DFT results

Calculations on Sc3Co2Si4 (C2/m, No. 12) with HSE06 yield an electronic density of states near the Fermi level (within about 0.2 eV) of 0.368 states/eV per atom. Calculations on Y4CuAg3Se8 (P3m1) with MACE-MPA-0 (machine-learned potential) yield a GH of 16.26 GPa, an E_Hill of 44.27 GPa, an elastic tensor component C11 of 86.47 GPa, an elastic tensor component C12 of 40.66 GPa, an elastic tensor component C13 of 36.29 GPa and an elastic tensor component C33 of 79.38 GPa.